Computed values

Task: estimate the r2SCAN meta-GGA result for ScRe3N6 in P63/mcm.
Answer: magnetic moment 0.00 μB/atom

Task: estimate the r2SCAN+rVV10 result for AlIrBr2Cl4 in C2/c.
Answer: magnetic moment 0.00 μB/atom

Task: estimate the r2SCAN meta-GGA result for Ga$_7$Zn$_4$Ca$_3$ in Immm, #71.
Answer: magnetic moment 0.00 μB/atom

Q: What does r2SCAN+rVV10 give for GaRbTe$_2$ in I4/mcm, #140?
A: The magnetic moment is 0.00 μB/atom.

Task: estimate the r2SCAN+rVV10 result for Cd$_2$TeSe in R3m, #160.
Answer: magnetic moment 0.00 μB/atom

Q: What does r2SCAN+D4 give for niobium ditelluride in Cc, #9?
A: The magnetic moment is 0.00 μB/atom.

Q: What does r2SCAN meta-GGA give for Zr$_3$As in Cmcm, #63?
A: The magnetic moment is 0.00 μB/atom.

Q: What does r2SCAN+rVV10 give for Cs2ZnInBi2 in P3m1?
A: The magnetic moment is 0.00 μB/atom.

Q: What does GGA-PBEsol give for chromium germanium carbide MAX phase (remark: the magnetic order is undecided)?
A: The magnetic moment is 0.00 μB/atom.

Q: What does r2SCAN+rVV10 give for ZnInGaSnAs2P2 in P1?
A: The magnetic moment is 0.00 μB/atom.

Q: What does r2SCAN+rVV10 give for Bi$_4$SrTe$_4$ in P$\bar{3}$m1, #164?
A: The magnetic moment is 0.00 μB/atom.

Task: estimate the r2SCAN meta-GGA result for neptunium hafnium carbide (NpHfC2) in R-3m.
Answer: magnetic moment 0.00 μB/atom

Task: estimate the r2SCAN meta-GGA result for AgCuPtPdNa$_2$ in P$\bar{1}$, #2.
Answer: magnetic moment 0.00 μB/atom

Task: estimate the r2SCAN+rVV10 result for CuInTe2 in I-42d.
Answer: magnetic moment 0.00 μB/atom

Q: What does r2SCAN meta-GGA give for Co$_4$La$_3$Si$_4$Cl in I$\bar{4}$m2, #119?
A: The magnetic moment is 0.00 μB/atom.

Task: estimate the r2SCAN meta-GGA result for Sc$_7$As$_3$Se in P3m1, #156 (remark: the magnetic order is undecided).
Answer: magnetic moment 0.10 μB/atom

Task: estimate the r2SCAN meta-GGA result for NaKB$_2$Te$_2$O$_{10}$ in Pna2$_1$, #33.
Answer: magnetic moment 0.00 μB/atom

Task: estimate the r2SCAN meta-GGA result for CeK$_2$O$_3$ in C2/m, #12.
Answer: magnetic moment 0.00 μB/atom

Task: estimate the r2SCAN meta-GGA result for CuPd$_3$ in P$\bar{3}$m1, #164 (remark: the magnetic order is undecided).
Answer: magnetic moment 0.12 μB/atom

Q: What does r2SCAN meta-GGA give for Ga$_8$Cr$_4$Y in I4/mmm, #139?
A: The magnetic moment is 0.00 μB/atom.

Task: estimate the vdW-DF3-opt2 result for TiNb2S6 in P63/mcm.
Answer: magnetic moment 0.00 μB/atom

Q: What does r2SCAN meta-GGA give for Au$_2$Cd$_2$HgMg$_2$I$_{12}$ in P2$_1$/m, #11?
A: The magnetic moment is 0.00 μB/atom.

Task: estimate the r2SCAN meta-GGA result for Pt$_4$Ir$_2$TiHf in I4/mmm, #139.
Answer: magnetic moment 0.00 μB/atom

Q: What does r2SCAN meta-GGA give for Sc$_2$Ca$_6$O$_9$ in P$\bar{3}$1m, #162?
A: The magnetic moment is 0.00 μB/atom.

Task: estimate the r2SCAN meta-GGA result for Ti$_9$CdS$_{16}$ in P$\bar{3}$m1, #164 (remark: the magnetic order is undecided).
Answer: magnetic moment 0.03 μB/atom

Q: What does r2SCAN+rVV10 give for MnP-type molybdenum monoarsenide?
A: The magnetic moment is 0.00 μB/atom.

Q: What does r2SCAN meta-GGA give for Sc$_4$Y$_3$NaSi$_3$Te in P4/nmm, #129 (remark: the magnetic order is undecided)?
A: The magnetic moment is 0.27 μB/atom.

Task: estimate the r2SCAN meta-GGA result for Cu$_2$CaO$_4$ in I4$_1$/a, #88.
Answer: magnetic moment 0.00 μB/atom

Task: estimate the GGA-PBEsol result for Al$_5$Nb$_2$ZrMgSc in R$\bar{3}$m, #166.
Answer: magnetic moment 0.00 μB/atom

Task: estimate the r2SCAN meta-GGA result for Ta$_2$Zn$_2$Cd$_2$O$_9$ in P$\bar{3}$c1, #165.
Answer: magnetic moment 0.00 μB/atom

Task: estimate the r2SCAN meta-GGA result for Hf$_3$H$_2$S$_2$ in I$\bar{4}$m2, #119.
Answer: magnetic moment 0.00 μB/atom

Task: estimate the r2SCAN meta-GGA result for MnNi2Ga4 in R-3m.
Answer: magnetic moment 0.00 μB/atom